First-principles data

With DFT-PBEsol, we obtain for sulfur replacing selenium (site 2 of 5) in a sheet of W$_{2}$Mo$_{3}$Se$_{10}$ (1 in 20) (remark: doubtful) an electron affinity of 3.74 eV.
With DFT-PBEsol, we obtain for the (110) CsIF surface [I4/mmm, No. 139] (12.3 Å film) an electron affinity of 3.02 eV.
Calculations on Sr$_{2}$MgPd$_{3}$Ge$_{4}$ [P$\bar{4}$m2, No. 115] with DFT-r2SCAN yield a density of states N(E) averaged over approximately E$_{F}$ ± 0.4 eV of 0.455 states/eV per atom.
Calculations on Sr2CoMoO6 [I4/m] with DFT-PBEsol (remark: not the ground state) yield a density of states N(E) averaged over approximately E$_{F}$ ± 0.4 eV of 0.336 states/eV per atom, a near-E$_{F}$ spin polarization of -72.38 % and a largest atomic spin magnetic moment of 2.578 μB.
Calculations on germanium replacing aluminum in K$_{2}$H$_{2}$AlOF$_{5}$ [Cmcm, No. 63] (1 in 4) with SCAN+rVV10 yield a cell spin magnetic moment of 1 μB and a largest atomic spin magnetic moment of 0.412 μB.
With DFT-r2SCAN, we obtain for oxygen replacing nitrogen (site 1 of 2) in In$_{4}$N$_{2}$PAs [P1, No. 1] (1 in 8) (remark: doubtful: a label or description may not fit the structure that was computed) an average distance from the dopant site to its 4 nearest neighbors of 2.507 Å.
With HISS+SOC, we obtain for the (010) Ba$_{2}$ZnAl$_{2}$ surface [Immm, No. 71] (6.8 Å film) a computed bandgap of 0.00 eV.
Calculations on the (100) AgCuNiSn surface [Ama2, No. 40] (8.7 Å film) with DFT-PBEsol yield an electron work function of 4.65 eV.
With DFT-r2SCAN, we obtain for P substituting for O (4-fold site) in CaGeO3 perovskite [Pnma] (1 in 24) a cell spin magnetic moment of 1 μB and a largest atomic spin magnetic moment of 0.421 μB.
With PBEsol+SOC, we obtain for chromium replacing mercury in alpha-mercuric sulfide (1 in 12) a cell spin magnetic moment of 3.991 μB, a largest atomic spin magnetic moment of 3.479 μB and a maximum absolute local orbital moment of 0.039 μB.
With BLYP, we obtain for Sc$_{2}$C$_{3}$N$_{6}$ [C2/m, No. 12] a volume per atom of 11.6 A^3/atom.
Calculations on the (100) MgLaGa$_{2}$Al surface [I$\bar{4}$m2, No. 119] (10.8 Å film) with rev-vdW-DF2 (remark: doubtful: it includes the strain energy of another functional's geometry) yield a surface energy σ of 1.17 J m-2.
With DFT-PBEsol, we obtain for a (110) surface slab of MnFeAl$_{2}$ (about 8 Å thick, with Ti for the outermost Al) an average nearest-neighbour interatomic distance of 2.446 Å, a vertical height h between the lowest and highest atoms of 6.201 Å and a nearest-neighbour distance from a substitution site to the rest of the slab of 2.427 Å.
Calculations on Cr substituting for B in Mg3BN3 [P63/mmc] (1 in 8) with DFT-r2SCAN yield an a-axis length of 3.537 Å, a lattice constant c of 16.25 Å, an average distance from the dopant site to its 2 nearest neighbors of 1.754 Å and a relative change in volume per atom of 1.671 %.
With HISS, we obtain for the (001) K$_{4}$InBr$_{5}$ surface [I4/m, No. 87] (13.1 Å film) a computed bandgap of 4.54 eV.
With DFT-PBEsol, we obtain for the (11-20) surface of SnGe3S2Se2 [R3m] (7.8 Å film) an average nearest-neighbour interatomic distance of 2.505 Å, a separation of the film's two opposite outermost atomic planes of 6.137 Å and a smallest interatomic separation of 2.419 Å.
With DFT-r2SCAN, we obtain for Ca$_{2}$RuGa [R3m, No. 160] a computed bandgap of 0.00 eV.
With DFT-PBEsol, we obtain for hafnium replacing niobium in monoclinic aluminium niobate (1 in 6) a cell spin magnetic moment of 1 μB and a largest atomic spin magnetic moment of 0.381 μB.
With DFT-PBEsol, we obtain for the neutral tellurium vacancy (site 4 of 6) in BeCd$_{3}$Zn$_{2}$Te$_{6}$ [P1, No. 1] (24-atom cell) a computed largest E$_{g}$ near the Fermi energy of 1.048 eV and a computed E$_{gap}$ (HOMO-LUMO) of 1.048 eV.
Calculations on the (110) NbIr$_{8}$ surface [I4/mmm, No. 139] (5.8 Å film) with HISS yield an electron work function of 4.98 eV.
With DFT-PBEsol, we obtain for sulfur replacing oxygen (4-fold site) in Ba$_{2}$CaMoO$_{6}$ [C2/m, No. 12] (1 in 18) a computed largest E$_{g}$ near the Fermi energy of 1.631 eV and a computed E$_{gap}$ (HOMO-LUMO) of 1.631 eV.
Calculations on the neutral scandium vacancy in Sc$_{4}$Ru$_{3}$In [P4/mmm, No. 123] (32-atom cell) with DFT-HSE06 yield a density of states N(E) averaged over approximately E$_{F}$ ± 0.4 eV of 0.451 states/eV per atom.
Calculations on the (100) surface of La3Mn2N5 [Immm] (5.4 Å film) with DFT-r2SCAN (remark: not the ground state) yield a density of states N(E) averaged over approximately E$_{F}$ ± 0.2 eV of 0.164 states/eV per atom, a near-E$_{F}$ spin polarization of 20.20 % and a largest atomic spin magnetic moment of 3.342 μB.
Calculations on LuTaO4 [C2/m] with DFT-PBEsol (remark: doubtful) yield a harmonic average of the effective mass of holes over crystal directions of 5.651 m₀.